Simulation summary

At the HSE level, a hafnium dopant on a titanium site in MgScTiS₄ [No. 74] (1 in 4) shows a density of states within about 0.4 eV of the Fermi level of 0.153 states/eV per atom, a spin polarisation near the Fermi level of 40.10 %, a net spin moment of the cell of 3.848 μB and a largest spin moment on one atom of 1.116 μB. At the r²SCAN level, the (110) surface of TiNiCuAl [F-43m] (8.3 Å film) shows a density of states within about 0.2 eV of the Fermi level of 0.613 states/eV per atom. At the PBEsol+D3(BJ) level, a bismuth dopant on a magnesium site in Li₂MgBr₄ [No. 65] (1 in 8) shows a net spin moment of the cell of 1 μB. At the r²SCAN+SOC level, Zr₄GaPN₂ [No. 187] shows a density of states within about 0.4 eV of the Fermi level of 0.292 states/eV per atom. At the r²SCAN level, Ir₄Bi₃AsS₄ [No. 146] shows an electron effective mass of 0.54 electron masses. At the r²SCAN level, a nickel dopant on a copper site (9-fold site) in KCu₃Se₂ [No. 12] (1 in 18) shows a calculated widest gap near the Fermi level of 0.315 eV and a calculated gap between filled and empty levels of 0.315 eV. At the LDA level, a neutral selenium monovacancy (site 2 of 3) in Ta₂Mo₂S₅Se₃ [No. 156] (48-atom cell) (remark: doubtful: the cells may differ in a second way, such as a distortion that only some of them made, so their differences needn't come from the stated change) shows a density of states within about 0.4 eV of the Fermi level of 0.429 states/eV per atom. At the MACE-MPA-0 (machine-learned potential) level, a SrCu₃Ge₂(100) slab [No. 12] (14.2 Å film) shows a surface energy of 0.86 J/m². At the N12 level, a phosphorus dopant on a selenium site (site 1 of 5) in ordered CdSe₀.₆₂₅Te₀.₃₇₅ [No. 6] (1 in 10) shows a calculated widest gap near the Fermi level of 0.352 eV and a calculated gap between filled and empty levels of 0.000 eV. At the r²SCAN level, Zr₅TiN [No. 8] shows a volume of 19.8 Å³ per atom. According to MS-PBEl, Ga2B5N6P [R3m] has a density of states within about 0.4 eV of the Fermi level of 0.032 states/eV per atom. At the GGA-PBEsol level, an oxygen dopant on a nitrogen site (site 2 of 4) in Ga₅Al₂N₇ [No. 44] (14.3% O) shows a calculated widest gap near the Fermi level of 1.277 eV and a calculated gap between filled and empty levels of 0.000 eV.